Rh₃Ru₃MoTa (space group P6̄m2) was studied in PBEsol+DMFT, where its maximum dynamically screened moment of a d shell in the paramagnetic state equals 0.100 Bohr magnetons, its largest unscreened (instantaneous) d-shell local moment equals 1.787 Bohr magnetons and its quasi-particle mass in units of the bare band mass equals 1.147.

Heusler HfPd2Sn (space group Fm-3m) (-0.8% biaxial strain in the (001) plane) was studied in SevenNet-l3i5 (machine-learned potential), where its atomic volume equals 18 Å3/atom.